Simulation summary

compound  space group  case  method  remark  nearest-neighbour Na–Si distance, charge state -2 [Å]  magnitude of the Na displacement from its lattice site for defect charge -2 [Å]
GeSi3  P-4m2  Na on Ge's site, an ordered alloy  DD-RSH-CAM  this charge state isn't settled  2.73  1.02